Computed values

tetragonal cesium palladium hydride Cs2PdH4 (I4/mmm) by HSE06 -> density 3.530 g/cm³, mean distance to the nearest neighbour 2.088 Å, lattice constant a 6.429 Å, lattice constant c 8.564 Å, mean distance from Cs to its 8 nearest neighbours 3.184 Å